crystal, space group, system, theory, remark, result
(1 0 0) Mo2AsP surface, "Pmn2_1, no. 31", 6.6 Å film, r2SCAN, doubtful: it includes the strain energy of another functional's geometry, surface formation energy 1.8 J/m^2
(11-20) NiCoSi4 surface, "R-3m, no. 166", 7.6 Å film, MACE-MPA-0 (machine-learned potential), -, surface formation energy 1.4 J/m^2
(0 0 1) FeSi-type MnSi surface, -, 9.0 Å film, PBE, -, mean nearest-neighbor separation 2.333 Å; film thickness measured between the outermost atomic centers 7.633 Å; smallest interatomic separation 2.293 Å
TiTaSi4, "Amm2, no. 38", "Va_Si^× defect (site 2 of 4), 30-atom cell", r²SCAN+SOC, -, density of states within about 0.4 eV of the Fermi energy 0.307 states/eV per atom
TiTaNbC3, "I4mm, no. 107", "Va_C^× defect (next to 1 Nb, 1 Ta and 4 Ti), 30-atom cell, from the pure elements", PBE, -, E_f 0.6 eV
Ti2WNbSi4, Pmm2, -, PET-OMAD-S (machine-learned potential), -, mean atomic volume 15 Å^3/atom
(1 0 0) Ga4AlPAs4 surface, "I-4m2, no. 119", 4.0 Å film, PBE+D3, -, surface formation energy 0.7 J/m^2
Co3NiAg4Cu8, "P3m1, no. 156", -, r2SCAN, -, magnetic moment per atom 0.4 μB/atom
YSc2AlN4, "C2/m, no. 12", -, PBEsol, doubtful: the gap is so narrow that the bands may be inverted, directional harmonic mean hole mass ⟨1/mh*⟩⁻¹ 0.394 m0
Ga2Al3P2As3, Imm2, -, HSE06@PBE, -, computed E_gap 2.0 eV
(0 1 0) TiGeO4 surface, "Cmmm, no. 65", 6.5 Å film, PBE, -, CBM depth below vacuum 6.0 eV
BAs, -, "(110) film, about 14 Å thick, with N for the outermost As", r2SCAN, -, ionization potential (IP) 4.7 eV